Simulation summary

With hybrid DFT (HSE06), we obtain for Zn₄In₂O₇ [P6₃/mmc, no. 194] an electronic permittivity of 3.88, a refractive index of 1.97, a birefringence of 0.022, a reflectance below the gap of 0.107 and an electronic polarisability of 19.2 Å³ per formula unit.
Calculations on Ca₃(BO₃)₂ [Pnnm, no. 58] with DFT (r2SCAN) yield an electronic permittivity of 2.87, an ionic permittivity of 5.06, a refractive index of 1.69, a birefringence of 0.020, a reflectance below the gap of 0.066 and an electronic polarisability of 12.5 Å³ per formula unit.